Within r²SCAN+rVV10, the (101) surface of TiZn (space group P4/mmm) (4.5 Å film) is found to have an electronic DOS in a window of about ±0.2 eV centered on the Fermi energy of 1.567 states/eV per atom.

Within HSE06, the (100) surface of Y2ZrAs3 (space group I4/mmm) (8.0 Å film) is found to have an electronic DOS in a window of about ±0.2 eV centered on the Fermi energy of 0.269 states/eV per atom.

A (10-10) thin film of Fe3Ga (~13 Å thick, outermost Fe replaced by Ni) was studied in HSE06, where its electronic DOS in a window of about ±0.2 eV centered on the Fermi energy equals 0.324 states/eV per atom, its spin polarization ratio near the Fermi energy equals -18.68 % and its highest spin magnetic moment among all atomic sites equals 3.043 Bohr magnetons.

A (101)-oriented surface of Al4V2Y (space group I4/mmm, #139) (slab thickness = 8.2 Å) was studied in PBEsol, where its electronic DOS in a window of about ±0.2 eV centered on the Fermi energy equals 0.937 states/eV per atom.

Within PBEsol, a (10-10) thin film of Sb2TeY3 (~11 Å slab cut parallel to {211} of the cubic parent structure, with Sc occupying the outermost Y sites) is found to have an electronic DOS in a window of about ±0.2 eV centered on the Fermi energy of 0.744 states/eV per atom.

Within PBEsol, a (001)-oriented surface of SbSrY (space group I4/mmm, #139) (slab thickness = 8.6 Å) is found to have an electronic DOS in a window of about ±0.2 eV centered on the Fermi energy of 1.190 states/eV per atom.

A (010)-oriented surface of In4La3Mg2 (space group C2/m, #12) (slab thickness = 5.0 Å) was studied in SG4, where its electronic DOS in a window of about ±0.2 eV centered on the Fermi energy equals 1.053 states/eV per atom.

The (111) surface of Rb2WBr6 (space group Fm-3m) (6.0 Å film) was studied in r2SCAN, where its electronic DOS in a window of about ±0.2 eV centered on the Fermi energy equals 1.351 states/eV per atom.

Within HSE06, a (10-11)-oriented surface of Rh2Sn4Zn (space group R-3m, #166) (slab thickness = 3.7 Å) is found to have an electronic DOS in a window of about ±0.2 eV centered on the Fermi energy of 0.544 states/eV per atom.

A (001) thin film of La5RuTe4 (film thickness ~10 Å, plane indexed on the ordered lattice, Ir replacing the outermost Ru atoms) was studied in r2SCAN, where its electronic DOS in a window of about ±0.2 eV centered on the Fermi energy equals 0.724 states/eV per atom.

A (010)-oriented surface of Al3NiY (space group Pnma, #62) (slab thickness = 4.0 Å) was studied in LDA, where its electronic DOS in a window of about ±0.2 eV centered on the Fermi energy equals 0.948 states/eV per atom.

A (10-10) thin film of Cu4Ge2Mn3 (approximately 12 Å thick, indexed in the unit cell of the ordered structure) was studied in PBEsol, where its electronic DOS in a window of about ±0.2 eV centered on the Fermi energy equals 0.492 states/eV per atom, its spin polarization ratio near the Fermi energy equals -7.73 % and its highest spin magnetic moment among all atomic sites equals 3.479 Bohr magnetons.

Within r2SCAN, the (111) surface of Ti6Sn2O (space group Fm-3m) (4.8 Å film) is found to have an electronic DOS in a window of about ±0.2 eV centered on the Fermi energy of 1.128 states/eV per atom.

The (110) surface of Ti2CrZn (space group P4/mmm) (4.3 Å film) was studied in r2SCAN, where its electronic DOS in a window of about ±0.2 eV centered on the Fermi energy equals 1.002 states/eV per atom.

A (101)-oriented surface of AlRu3Ta2 (space group P4/mmm, #123) (slab thickness = 8.8 Å) was studied in PBEsol, where its electronic DOS in a window of about ±0.2 eV centered on the Fermi energy equals 0.706 states/eV per atom.

A (11-20)-oriented surface of BiCa2S (space group R-3m, #166) (slab thickness = 8.0 Å) was studied in LDA (remark: doubtful), where its electronic DOS in a window of about ±0.2 eV centered on the Fermi energy equals 0.331 states/eV per atom.

beta-Ge2Mo (space group I4/mmm, #139) was studied in PBEsol, where its electronic DOS in a window of about ±0.2 eV centered on the Fermi energy equals 0.234 states/eV per atom and its average Fermi velocity equals 3.989 10⁵ m/s.

Within PBEsol, the (11-20) surface of Zr2S (space group P-3m1) (10.6 Å film) is found to have an electronic DOS in a window of about ±0.2 eV centered on the Fermi energy of 0.866 states/eV per atom.

The (110) surface of MgIrZn (space group I4mm) (4.4 Å film) was studied in PBEsol, where its electronic DOS in a window of about ±0.2 eV centered on the Fermi energy equals 0.708 states/eV per atom.

Within GAM, a (110)-oriented surface of Hf3IrMn2 (space group P4/mmm, #123) (slab thickness = 8.9 Å) is found to have an electronic DOS in a window of about ±0.2 eV centered on the Fermi energy of 0.756 states/eV per atom, a spin polarization ratio near the Fermi energy of -49.00 % and a highest spin magnetic moment among all atomic sites of 3.199 Bohr magnetons.

Within HSE06, a (010)-oriented surface of RuTi3 (space group Immm, #71) (slab thickness = 6.7 Å) is found to have an electronic DOS in a window of about ±0.2 eV centered on the Fermi energy of 0.832 states/eV per atom.

Within mTASK, the (001) surface of SrPd5Bi2 (space group Immm) (11.5 Å film) is found to have an electronic DOS in a window of about ±0.2 eV centered on the Fermi energy of 0.591 states/eV per atom.

Within PBEsol, ScPdAg (space group Cmcm) is found to have an electronic DOS in a window of about ±0.2 eV centered on the Fermi energy of 0.485 states/eV per atom, a Hill shear modulus of 38.96 GPa, a polycrystalline Young's modulus (Hill) of 105.5 GPa, a Poisson's ratio from the Hill-averaged bulk and shear moduli of 0.353, a polycrystalline P-wave velocity of 4.513 km s⁻¹ and a transverse sound velocity v_t of the polycrystalline aggregate of 2.149 km s⁻¹.

AlOTi3 (space group Cmcm, #63) was studied in MS-B86bl, where its electronic DOS in a window of about ±0.2 eV centered on the Fermi energy equals 0.560 states/eV per atom.

Within vdW-DF3-opt2, a (001)-oriented surface of OZr2 (space group P4_2/mnm, #136) (slab thickness = 9.8 Å) is found to have an electronic DOS in a window of about ±0.2 eV centered on the Fermi energy of 0.808 states/eV per atom.

A (110)-oriented surface of Heusler AlCo2Zr (slab thickness = 6.4 Å) was studied in HSE12s (remark: doubtful), where its electronic DOS in a window of about ±0.2 eV centered on the Fermi energy equals 0.419 states/eV per atom.

A (10-10)-oriented surface of AlPt5 (space group P-62m, #189) (slab thickness = 16.6 Å) was studied in HSE06, where its electronic DOS in a window of about ±0.2 eV centered on the Fermi energy equals 0.621 states/eV per atom.

A (110)-oriented surface of CoMoNb2 (space group P4/mmm, #123) (slab thickness = 6.7 Å) was studied in r2SCAN, where its electronic DOS in a window of about ±0.2 eV centered on the Fermi energy equals 0.866 states/eV per atom, its spin polarization ratio near the Fermi energy equals -11.42 % and its highest spin magnetic moment among all atomic sites equals 1.665 Bohr magnetons.

Within LDA, the (0001) surface of Au6Zn8Ga (space group R-3) (10.7 Å film) is found to have an electronic DOS in a window of about ±0.2 eV centered on the Fermi energy of 0.371 states/eV per atom.

Within OFR2, Ga2Ir2Ta2Zr (space group R-3m, #166) is found to have an electronic DOS in a window of about ±0.2 eV centered on the Fermi energy of 0.296 states/eV per atom.

A 2D sheet of PtSe6SnV (space group Cm, #8) (2L) was studied in LDA, where its electronic DOS in a window of about ±0.2 eV centered on the Fermi energy equals 0.411 states/eV per atom, its spin polarization ratio near the Fermi energy equals 84.19 % and its highest spin magnetic moment among all atomic sites equals 1.110 Bohr magnetons.

Within PBEsol, a (100)-oriented surface of Co3Ta (space group I4/mmm, #139) (slab thickness = 3.6 Å) is found to have an electronic DOS in a window of about ±0.2 eV centered on the Fermi energy of 1.272 states/eV per atom, a spin polarization ratio near the Fermi energy of -55.86 % and a highest spin magnetic moment among all atomic sites of 1.394 Bohr magnetons.